DFT results

Crystal  Space group  Method  Minimum distance between any two atoms [Å]
TaVH  Cm  DFT-PBEsol  1.767